Simulation summary

Compound; Space group; System; Functional; Result
gallium orthovanadate (GaVO₄); Cmcm; +1.5% uniaxial strain parallel to [100]; HSE06; "lattice parameter a 5.652 Å; b-axis lattice constant 8.173 Å; c lattice constant 6.037 Å; ρ 4.398 g/cm^3; ⟨d_NN⟩ 1.743 Å; shortest O–neighbor distance in the first coordination shell 1.640 Å"
AlBN₂; Pmm2; -; r²SCAN+rVV10; "lattice parameter a 2.754 Å; b-axis lattice constant 6.252 Å; c lattice constant 4.990 Å; ρ 2.544 g/cm^3; ⟨d_NN⟩ 1.534 Å; shortest Al–neighbor distance in the first coordination shell 1.727 Å"
Pt₄NbS₆Se₄; P3m1; +0.8% uniaxial strain parallel to [112̄0]; r²SCAN+rVV10; "lattice parameter a 3.582 Å; c lattice constant 27.16 Å; ρ 7.564 g/cm^3; ⟨d_NN⟩ 2.451 Å; shortest S–neighbor distance in the first coordination shell 2.394 Å; longest center-to-vertex distance in the S coordination polyhedron 2.512 Å"
Sc₄SSe₅; C2/m; +2.4% uniaxial strain parallel to [100]; r²SCAN; "lattice parameter a 17.03 Å; b-axis lattice constant 3.807 Å; c lattice constant 7.694 Å; ρ 4.174 g/cm^3; ⟨d_NN⟩ 2.643 Å; shortest Sc–neighbor distance in the first coordination shell 2.585 Å"